Simulation summary

formula; functional; remark; binding energy of the free neutral atom to the sheet (positive if bound) [eV]
an adatom of Sn on free-standing monolayer 1T-HfS2; r2SCAN+rVV10; "depends on the cell's size; a carrier spreads over the cell; not checked against measurements"; 2.01